H2MnPCO6 (C2/m), Ge substituting for P, 1 in 4 | HSE06 | substitution energy E$_{sub}$ 4.51 eV
SrZnGa2Sn (Imm2), (100) surface, 6.7 Å film | HISS (remark: doubtful) | density of states within about 0.2 eV of the Fermi energy 0.421 states/eV per atom